Simulation summary

## Mg2Cu3Ge (P63/mmc), Ni substituting for Cu, 1 in 18
r²SCAN results
lattice parameter along the a axis: 5.015 angstrom
unit-cell edge length c: 7.944 angstrom
doped-site bond distance d_avg, averaged over the 12 nearest neighbours: 2.673 angstrom
change in cell volume per atom: -0.396 %

## AcHO2 (P21, No. 4)
HSE06 results
minimum nearest-neighbour distance: 0.965 angstrom

## Ba2In2O5 (P4/mmm, No. 123), Ge_In, 25% Ge doping
r²SCAN results
lattice parameter along the a axis: 4.178 angstrom
unit-cell edge length c: 8.158 angstrom
doped-site bond distance d_avg, averaged over the 5 nearest neighbours: 1.883 angstrom
change in cell volume per atom: -3.877 %

## InGa6AlSb8 (P1), neutral In-on-Ga antisite (site 6 of 6), 32-atom cell
PBEsol0 results
calculated widest DOS gap near the Fermi level EF: 1.300 eV
calculated HOMO-LUMO gap: 1.300 eV

## Mg3Nb6O11 (P-3m1), Ga substituting for Mg (4-fold site), 1 in 6
SevenNet-l3i5+D3(BJ) (machine-learned potential) results
substitutional energy: 2.74 eV

## PdSnSe2 (R-3m)
SCAN+rVV10 results
average DOS within approximately ±0.2 eV of the Fermi level: 0.579 states/eV per atom
average vF: 7.079 10⁵ m/s

## Ag2CdGeS4 (I-42m, No. 121), (100) surface plane, d_slab = 11.2 Å
r²SCAN results
average nearest-neighbor distance: 2.309 angstrom
film thickness (nucleus to nucleus): 11.44 angstrom
minimum nearest-neighbour distance: 2.160 angstrom

## Zr4CoGa (P4/mcc, No. 124), (101) surface plane, d_slab = 8.3 Å
r²SCAN results
surface energy σ: 1.77 J/m2

## AlIn3Ga2Te6 (Cm, No. 8)
r²SCAN results
ΔEf: -0.31 eV/atom

## Sc2ZnN (Cmcm, No. 63), (001) surface plane, d_slab = 8.8 Å
HSE06 results
remark: doubtful: it includes the strain energy of another functional's geometry
surface energy σ: 1.43 J/m2

## Mg3ZnC4N8 (R-3m, No. 166)
LDA results
conduction-band effective mass: 0.64 m_e

## UNI, neutral V_N in a sheet, 24-atom cell, μi = μi(pure element)
PET-OMat-S (machine-learned potential) results
E_form: 3.87 eV

## Mo2CoNi2Si4 (P-3m1, No. 164), (10-10) surface plane, d_slab = 13.0 Å
LDA results
average DOS within approximately ±0.2 eV of the Fermi level: 0.777 states/eV per atom

## KLaTi2O6 (P4/mmm), neutral Ti vacancy, 40-atom cell
vdW-DF-cx results
remark: doubtful: the moment doesn't fit the electron count, so bands are partly filled on this k-mesh
net spin magnetization integrated over the cell: 3.837 μB
highest spin magnetic moment among all atomic sites: 0.831 μB

## YbZnSn (P63mc, No. 186)
optB86b-vdW results
remark: doubtful: it includes the strain energy of another functional's geometry
ΔEf: -0.65 eV/atom

## D03 Fe3Ga (Fm-3m), V substituting for Ga, 1 in 8
PBEsol results
remark: doubtful
average DOS within approximately ±0.4 eV of the Fermi level: 0.952 states/eV per atom
spin polarization around the Fermi energy: -20.75 %
net spin magnetization integrated over the cell: 45.22 μB
highest spin magnetic moment among all atomic sites: 2.515 μB

## HgSnS (P3m1, No. 156), (11-20) surface plane, d_slab = 5.9 Å
r²SCAN results
electron affinity: 3.43 eV

## FrICl2 (R-3m), (10-10) surface, 10.9 Å film
HSE06 results
calculated band gap: 3.45 eV

## ordered In0.5Al0.5N (P3m1, No. 156), neutral Al_In, 36-atom cell, μi = μi(pure element)
r²SCAN+D3(BJ) results
remark: doubtful: it includes the strain energy of another functional's geometry
E_form: -3.30 eV

## HfRh6Si4 (P-6m2), neutral Si vacancy (9-fold site), 33-atom cell
TM results
average DOS within approximately ±0.4 eV of the Fermi level: 0.464 states/eV per atom

## Au2Ag12In5, slab cut parallel to the (100) plane, ≈13-Å-thick layer with the outermost In substituted by Pd, indices in the ordered crystal's lattice basis
r²SCAN results
average DOS within approximately ±0.2 eV of the Fermi level: 0.278 states/eV per atom

## B4NP2As (Cm), (010) surface, 4.6 Å film
r²SCAN results
electron affinity: 5.63 eV

## Sr2AlBiO6 (I4/m)
MACE-MPA-0 (machine-learned potential) results
wavenumber of the lowest-lying optical phonon at the Brillouin zone centre (negative if imaginary): -63.95 1/cm

## Hf2TiO6 (P42/mnm), (001) surface, 4.7 Å film
HSE06 results
electron affinity: 1.65 eV